When Nb5Se4 (I4/m) is calculated with r²SCAN, the unscreened intraband plasma energy is 3.10 eV, the minimum unscreened plasma energy over polarizations is 2.77 eV, the position of the lowest plasmon resonance is 21.89 eV, the solar absorptance of an opaque sample is 44 %, the visible transmittance T$_{vis}$ at a film thickness of 10 nm is 26 % and the bandwidth of hyperbolic dispersion is 0.00 eV.
We ran r²SCAN on V6Ga2Al (P-1) and found that its unscreened intraband plasma energy is 2.97 eV, its minimum unscreened plasma energy over polarizations is 2.49 eV, its position of the lowest plasmon resonance is 18.94 eV, its solar absorptance of an opaque sample is 41 %, its visible transmittance T$_{vis}$ at a film thickness of 10 nm is 19 % and its bandwidth of hyperbolic dispersion is 0.00 eV.
We ran r²SCAN on intermetallic TiPt$_2$ (#63) and found that its unscreened intraband plasma energy is 3.95 eV, its minimum unscreened plasma energy over polarizations is 2.97 eV, its position of the lowest plasmon resonance is 11.85 eV, its solar absorptance of an opaque sample is 44 %, its visible transmittance T$_{vis}$ at a film thickness of 10 nm is 16 % and its bandwidth of hyperbolic dispersion is 0.00 eV.
We ran r²SCAN on intermetallic NiPtAl$_2$ (#123) and found that its unscreened intraband plasma energy is 7.05 eV, its minimum unscreened plasma energy over polarizations is 6.73 eV, its position of the lowest plasmon resonance is 20.00 eV, its solar absorptance of an opaque sample is 36 %, its visible transmittance T$_{vis}$ at a film thickness of 10 nm is 30 % and its bandwidth of hyperbolic dispersion is 0.00 eV.
When intermetallic Sc$_2$Pd$_3$Zn$_2$ (#12) is calculated with r²SCAN, the unscreened intraband plasma energy is 4.32 eV, the minimum unscreened plasma energy over polarizations is 3.71 eV, the position of the lowest plasmon resonance is 10.87 eV, the localized surface plasmon resonance quality factor −ε$_1$/ε$_2$ at 633 nm is 0.47, the solar absorptance of an opaque sample is 41 % and the visible transmittance T$_{vis}$ at a film thickness of 10 nm is 40 %.
When intermetallic Hf$_2$AuZn$_6$ (#164) is calculated with r²SCAN, the unscreened intraband plasma energy is 4.44 eV, the minimum unscreened plasma energy over polarizations is 4.36 eV, the position of the lowest plasmon resonance is 14.06 eV, the localized surface plasmon resonance quality factor −ε$_1$/ε$_2$ at 633 nm is 0.20, the solar absorptance of an opaque sample is 37 % and the visible transmittance T$_{vis}$ at a film thickness of 10 nm is 28 %.
When Ti3VMo4 (Immm) is calculated with r²SCAN, the unscreened intraband plasma energy is 5.89 eV, the minimum unscreened plasma energy over polarizations is 5.45 eV, the position of the lowest plasmon resonance is 10.87 eV, the localized surface plasmon resonance quality factor −ε$_1$/ε$_2$ at 633 nm is 0.18, the solar absorptance of an opaque sample is 33 % and the visible transmittance T$_{vis}$ at a film thickness of 10 nm is 17 %.
When scandium hafnium germanide (ScHfGe$_4$) (#38) is calculated with r²SCAN, the unscreened intraband plasma energy is 4.42 eV, the minimum unscreened plasma energy over polarizations is 2.91 eV, the position of the lowest plasmon resonance is 17.74 eV, the localized surface plasmon resonance quality factor −ε$_1$/ε$_2$ at 633 nm is 0.09, the solar absorptance of an opaque sample is 40 % and the visible transmittance T$_{vis}$ at a film thickness of 10 nm is 21 %.